Within PBEsol, Ag6CdHg2Sn3S6Se6 (space group P1) is found to have an energy of mixing from Ag2HgSnS2Se2 and Ag2CdSnS2Se2 in the P1 structure of 0.157 meV/atom.